{"formula": "LiGa2CrF6", "sg": "Fm-3m", "xc": "r2SCAN+U", "crystal density [g/cc]": 4.11, "decomposition energy (negative if stable) [meV/atom]": 168}
{"formula": "cubic Cu3 Nb1 S2 Se2", "sg": "F-43m", "xc": "r2SCAN+rVV10", "crystal density [g/cc]": 4.97, "decomposition energy (negative if stable) [meV/atom]": 4, "cohesive energy (E_coh) [eV per atom]": 4.47}
{"formula": "trigonal Bi1 I3", "sg": "P-31m", "xc": "r2SCAN+rVV10", "crystal density [g/cc]": 5.69, "decomposition energy (negative if stable) [meV/atom]": -142, "cohesive energy (E_coh) [eV per atom]": 2.24, "experiment": "Bi1 I3 (R-3): cohesive energy = 1.62 eV per atom (heats of formation); Bi1 I3 (hexagonal layered, R-3): density = 5.8 g/cm³"}
{"formula": "epsilon-TiO", "xc": "DFT (r2SCAN)", "crystal density [g/cc]": 5.17, "decomposition energy (negative if stable) [meV/atom]": -70, "cohesive energy (E_coh) [eV per atom]": 6.57, "N(E_F) [per eV per atom]": 0.09, "experiment": "TiO (B1, Fm-3m): density = 4.98 g/cm³ (298 K); TiO (phase not stated): cohesive energy = 1238.8 kJ/mol (standard enthalpy of atomisation at 298 K)"}